crystal, symmetry, system, functional, defect acceptor level above the VBM (DD-RSH-CAM) [eV], DD-RSH-CAM energy separation between the deepest defect level and the nearer of the VBM and CBM [eV]
orthorhombic InAsSe, Pnma, Se self-interstitial (Se_i), the study of a defect in DD-RSH-CAM (with r2SCAN+rVV10's lattice and size correction), 1.18, 0.15